Simulation summary

formula, symmetry, system, functional, remark, result
hexagonal lanthanum(III) oxide, -, "(Y_La + v_O) complex, charge -2, on the O site with 6 La at 2.73 Å", DFT (r2SCAN), leaves out electrons in basins with no nucleus, "La QTAIM charge (single atom, 4.3 Å from the defect centre, higher-valued of 2 site types there) 2.06 e; net Bader charge of one oxygen atom located 4.3 Å from the centre of the defect -1.38 e; Bader charge on a single La atom at 5.0 Å from the defect centre, the lower of 2 distinct values there 1.95 e; La QTAIM charge (single atom, 5.0 Å from the defect centre, higher-valued of 2 site types there) 2.06 e"
niobium disilicide, P6222, "vacancy-mediated La diffusion, on Si's site, paired with a vacancy of Si", DFT (r2SCAN), -, QTAIM charge of La in the ground-state configuration 0.87 e; μ(La) in the lowest-energy state 0 Bohr magnetons; relaxation volume in the lowest-energy state 13.7 Å3; closest La-Nb contact in the lowest-energy structure 2.62 angstrom; closest La-Si contact in the lowest-energy structure 2.86 angstrom